[HSE] monoclinic Ga2O3, iridium incorporated on the gallium sublattice (Ir_Ga), charge +2, spin 1, on the Ga site with 6 O at a mean 2.00 Å, about Cs symmetry, nucleus: Ga with 4 O at 1.82 to 1.90 Å, 3.41 Å from the atom with the most spin, mean of 2 alike (remark: the isotropic part lacks core polarization): isotropic hf interaction constant a of ⁶⁹Ga = -7.79 MHz, anisotropic part (A∥ − a_iso)/2 of the ⁶⁹Ga hyperfine interaction = 0.85 MHz